Calculated properties

| formula | space group | system | method | remark | result |
|---|---|---|---|---|---|
| hexagonal zinc oxide (ZnO) | P6₃mc | Na_Zn at an (a+c)-type threading mixed dislocation, b = 1/3⟨11-23⟩, line direction [0001], slip plane (11̄00), lowest-energy core found, one defect every 10.4 Å along the line | HSE06 on r2SCAN geometries | not checked against measurements | equilibrium charge state q at the dislocation core for EF = E_VBM + Eg/2 -1 e; ground-state charge of the defect in bulk material away from the dislocation, EF at the middle of the band gap -1 e; core-site defect level (+1/-1) above bulk Ev 1.11 eV |
| an extra Ni atom in amorphous La2Si2O7 | - | Fermi level at mid-gap | PBEsol on r2SCAN geometries | not checked against measurements; a learned potential made the glass | q of the most stable charge state 1 e |